Simulation summary

We ran r2SCAN+U on CaMn(PO4)2 [C2/m] and found that its bulk modulus is 88 GPa.

We ran r2SCAN on NaIn [Fd-3m] and found that its bulk modulus is 28 GPa.

We ran r2SCAN+U on MgV2O2F6 [P1] and found that its bulk modulus is 37 GPa.

We ran r2SCAN on FeRu6Al5 [Cmmm] and found that its bulk modulus is 224 GPa.

When Rh5Zn6 [Immm] is calculated with r2SCAN, the bulk modulus is 164 GPa.

We ran r2SCAN on Au7Zn3 [C2/m] and found that its bulk modulus is 138 GPa.

We ran r2SCAN on NbCrMnAl [F-43m] and found that its bulk modulus is 175 GPa.

When Hf5Ru6In [Immm] is calculated with r2SCAN, the bulk modulus is 208 GPa.